We ran HSE06 on a regular Al-O bond near the interface of Al₂O₃ on As-terminated In₀.₅Ga₀.₅As(001) (1.7 Å into the amorphous Al2O3 from interface 1, the upper As-terminated (001) face of In0.5Ga0.5As against Al2O3, total charge 0, reaction: Al-O + H2 → Al-H + H-O) (remark: one path at one site in one model; may include a change elsewhere in the stack; not checked against measurements) and found that its energy of the initial state with respect to the neutral site plus free H₂ is 0.84 eV, its transition-state energy relative to the isolated neutral site and gas-phase H₂ is 1.76 eV and its EFS relative to neutral site + H₂(g) is 0.12 eV.